Simulation summary

Crystal  Space group  Theory  Remark  Mixing energy relative to Ba2CaTcO6 and Sr2CaTcO6 in the I4/m structure [meV atom⁻¹]
BaSr3Ca2Tc2O12  P-4  MS1  doubtful: it includes the strain energy of another functional's geometry  4.738